r2SCAN on HSE06 geometries gives the Zn-Zn pair (Zn_{In}–Zn_{In}) in bixbyite In2O3 (charge -1, spin 1/2, on the In site with 6 O at a mean 2.18 Å and the In site with 6 O at a mean 2.19 Å, about C1 symmetry, nucleus: Zn with 6 O at 2.07 to 2.25 Å, part of the defect, 2.07 Å from the atom with the most spin) (remark: this charge is never the stable one; the sign means little, as η is near 1) a ⁶⁷Zn electric quadrupole coupling e²qQ/h of 6.22 MHz. PBEsol on HSE06 geometries gives a Mo substitutional on Zn in B4 ZnO (charge +2, spin 1, about C3v symmetry, nucleus: Zn with 4 O at 1.93 to 2.05 Å, 3.36 Å from the atom with the most spin, mean of 6 alike) a ⁶⁷Zn electric quadrupole coupling e²qQ/h of 19.8 MHz and an integrated spin magnetization in the atom's Voronoi volume of 0.004 electrons.